[optB86b-vdW] W8Cr in I4/mmm: density of states N(E) averaged over approximately EF ± 0.2 eV = 0.504 states/eV per atom
[HISS] Ta₂WSi₂ in #127: density of states N(E) averaged over approximately EF ± 0.2 eV = 0.368 states/eV per atom
[DFT (LDA)] Ga₂S₂Te in #166, nanosheet, 2 layers: density of states N(E) averaged over approximately EF ± 0.2 eV = 0.250 states/eV per atom
[DFT-PBEsol] La₂PdIn₂ in #12, (0 1 0)-oriented surface, 6.0 Å film: density of states N(E) averaged over approximately EF ± 0.2 eV = 0.849 states/eV per atom
[optB88-vdW] Ti₂TaMo₆ in #12, (0 1 0)-oriented surface, 13.2 Å film: density of states N(E) averaged over approximately EF ± 0.2 eV = 0.947 states/eV per atom
[HISS] InSn₃ in #139, (1 0 0)-oriented surface, 9.3 Å film: density of states N(E) averaged over approximately EF ± 0.2 eV = 0.459 states/eV per atom
[HSEsol] Ru₂Rh₃Pt₄ in #12, (1 0 0)-oriented surface, 10.9 Å film: density of states N(E) averaged over approximately EF ± 0.2 eV = 0.975 states/eV per atom
[DFT-HSE06] C11b Ti₂Pd, (1 0 1)-oriented surface, 14.7 Å film: density of states N(E) averaged over approximately EF ± 0.2 eV = 0.626 states/eV per atom
[DFT-PBEsol] Ti₂Co₂Al in #127, (1 0 0)-oriented surface, 13.5 Å film: density of states N(E) averaged over approximately EF ± 0.2 eV = 0.680 states/eV per atom
[HSE06+D3(BJ)] Ta2AgF12 in P-1, sheet, 2 layers: density of states N(E) averaged over approximately EF ± 0.2 eV = 0.371 states/eV per atom
[DFT-PBEsol] Ni₂SnSb, film with its surfaces parallel to the (010) planes, about 10 Å thick (on the ordered crystal's own axes), with In for the outermost Sn: density of states N(E) averaged over approximately EF ± 0.2 eV = 0.486 states/eV per atom
[HISS] PdAu2Zn6 in C2/m, (100) surface, 8.3 Å film (remark: doubtful): density of states N(E) averaged over approximately EF ± 0.2 eV = 0.283 states/eV per atom
[PBEsol+SOC] LaRuFeP₂ in #119: density of states N(E) averaged over approximately EF ± 0.2 eV = 0.668 states/eV per atom
[BLYP] SrIr₂Si₂ in #129, (1 0 0)-oriented surface, 8.3 Å film: density of states N(E) averaged over approximately EF ± 0.2 eV = 0.555 states/eV per atom
[DFT-r2SCAN] La6In2Al in P-62m, (10-10) surface, 7.3 Å film: density of states N(E) averaged over approximately EF ± 0.2 eV = 1.429 states/eV per atom
[DFT-PBEsol] AgCd2AlO4 in I-42m: density of states N(E) averaged over approximately EF ± 0.2 eV = 0.206 states/eV per atom
[PBEsol+SOC] MgLa₂P₂, film with its surfaces parallel to the (100) planes, about 12 Å thick (on the ordered crystal's own axes), with Y for the outermost La: density of states N(E) averaged over approximately EF ± 0.2 eV = 0.541 states/eV per atom
[DFT-r2SCAN] SrPt4Ga2 in P42/mnm, (001) surface, 4.0 Å film: density of states N(E) averaged over approximately EF ± 0.2 eV = 0.536 states/eV per atom
[DFT-HSE06] Ir2CoZn, (100) film, about 9 Å thick, with Mn for the outermost Co: density of states N(E) averaged over approximately EF ± 0.2 eV = 0.435 states/eV per atom, spin polarization near EF = 9.37 %, largest single-site spin moment (m_max) = 4.250 μB
[DFT-r2SCAN] Y₂PtAg in #123, (1 1 0)-oriented surface, 5.0 Å film (remark: doubtful): density of states N(E) averaged over approximately EF ± 0.2 eV = 0.871 states/eV per atom
[DFT (LDA)] CoCu₄Al₅ in #12, (1 0 0)-oriented surface, 15.0 Å film: density of states N(E) averaged over approximately EF ± 0.2 eV = 0.408 states/eV per atom
[HISS+SOC] Mg₂YAs₂, film with its surfaces parallel to the (11-20) planes, about 11 Å thick (on the ordered crystal's own axes), with In for the outermost Mg: density of states N(E) averaged over approximately EF ± 0.2 eV = 0.263 states/eV per atom
[DFT-r2SCAN] CaAg₂GeSi in #107, (1 0 0)-oriented surface, 8.5 Å film (remark: doubtful): density of states N(E) averaged over approximately EF ± 0.2 eV = 0.349 states/eV per atom
[DFT-PBEsol] Fe₅Ir in #123, (1 0 1)-oriented surface, 10.7 Å film: density of states N(E) averaged over approximately EF ± 0.2 eV = 1.111 states/eV per atom, spin polarization near EF = 3.46 %, largest single-site spin moment (m_max) = 2.923 μB
[DFT-PBEsol] Hf₅MnRh₄ in #123, (1 1 0)-oriented surface, 9.0 Å film (remark: doubtful): density of states N(E) averaged over approximately EF ± 0.2 eV = 0.717 states/eV per atom
[DFT-r2SCAN] Ba₂Ga₃Si in #187, (11-20)-oriented surface, 8.6 Å film: density of states N(E) averaged over approximately EF ± 0.2 eV = 0.531 states/eV per atom
[r²SCAN+SOC] Y₅CuGa₄ in #123, (1 0 1)-oriented surface, 3.4 Å film: density of states N(E) averaged over approximately EF ± 0.2 eV = 0.999 states/eV per atom
[DFT (LDA)] VCr in #74, (1 1 0)-oriented surface, 3.5 Å film (remark: doubtful): density of states N(E) averaged over approximately EF ± 0.2 eV = 1.441 states/eV per atom
[DFT-r2SCAN] Ta₃MoGa₂C₂ in #156: density of states N(E) averaged over approximately EF ± 0.2 eV = 0.410 states/eV per atom
[DFT-HSE06] Co₂Ag₂Cu, film with its surfaces parallel to the (001) planes, about 11 Å thick (on the ordered crystal's own axes), with Ni for the outermost Ag: density of states N(E) averaged over approximately EF ± 0.2 eV = 0.285 states/eV per atom, spin polarization near EF = -14.73 %, largest single-site spin moment (m_max) = 2.046 μB
[DFT-r2SCAN] ZrNi₂Ga, film with its surfaces parallel to the (110) planes, about 8 Å thick, with In for the outermost Ga: density of states N(E) averaged over approximately EF ± 0.2 eV = 0.602 states/eV per atom
[r²SCAN+SOC] LaYPdCu in F-43m, (110) surface, 7.5 Å film (remark: doubtful): density of states N(E) averaged over approximately EF ± 0.2 eV = 0.771 states/eV per atom